First-principles data

Task: estimate the PBE0 result for K3H3BrCl2I3 [P1] (remark: doubtful: it includes the strain energy of another functional's geometry).
Answer: E_mix (ref. KHClI and KHBrI, both Pm) 0.091 meV/atom